Computed values

compound & symmetry & system & theory & remark & result \\
\hline
lithium manganese fluoride (Li$_{2}$MnF$_{4}$) & Cmmm, #65 & - & DFT (PBEsol) & - & longest distance from Li to its first shell of neighbours 1.932 Å \\
LiAgCSe3 & Cc & at 6 GPa & DFT (PBEsol) & - & longest distance from Li to its first shell of neighbours 2.997 Å; change in volume -12.66 % \\
olivine lithium iron phosphate & - & -1% (001) biaxial strain & DFT (PBEsol) & - & longest distance from Li to its first shell of neighbours 2.185 Å; strain normal to the (001) plane 0.675 % \\
sodium lithium magnesium fluoride (NaLiMg$_{2}$F$_{6}$) & Amm2, #38 & +1% (100) biaxial strain & DFT (r2SCAN) & - & longest distance from Li to its first shell of neighbours 1.976 Å \\
β-LiVAsO₅ & - & [100] axis strained uniaxially by +1.5% & DFT (PBE) & - & longest distance from Li to its first shell of neighbours 2.244 Å; mean transverse strain -0.359 % \\
Li$_{4}$TeO$_{5}$ & P$\bar{1}$, #2 & -4.5% (010) biaxial strain & DFT (PBEsol) & doubtful: the result may have an error that comes from the set-up or the analysis & longest distance from Li to its first shell of neighbours 2.629 Å \\
LiBiV4O12 & P-1 & at 7.5 GPa & DFT (r2SCAN) & - & longest distance from Li to its first shell of neighbours 2.154 Å; change in volume -7.099 % \\
rubidium lithium tantalum oxide (RbLiTa$_{2}$O$_{6}$) & Pmm2, #25 & uniaxially strained by +2% along [100] & DFT (PBEsol) & - & longest distance from Li to its first shell of neighbours 2.102 Å; mean transverse strain -0.401 % \\
Li$_{2}$K$_{4}$AsP & Amm2, #38 & +3% (001) biaxial strain & DFT (PBE) & - & longest distance from Li to its first shell of neighbours 2.491 Å; strain normal to the (001) plane -2.081 % \\
lithium niobate & P2$_{1}$/c, #14 & uniaxially strained by +3% along [010] & DFT (PBEsol) & - & longest distance from Li to its first shell of neighbours 2.232 Å; mean transverse strain -1.201 % \\